DFT results

Compound, Case, Method, Remark, Result
gaseous SnH3(OiPr), name: trihydrido(isopropoxo)tin, CCSD(T)//ωB97X-D3(BJ), not checked against measurements, first vertical ionization energy 9.66 eV; IE_ad 9.07 eV; adiabatic EA 0.00 eV; first VDE of the corresponding monoanion 1.58 eV
Th-doped Σ9 (221)[1-10] symmetric tilt grain boundary of fcc Ir, "X_Ir substitutional at the GB, distance to GB plane 1.7 Å, one X atom per 0.89 nm²", DFT (r2SCAN), this method missed its lab check, impurity segregation energy with respect to the substitutional position in bulk Ir (negative = attractive) -1.31 eV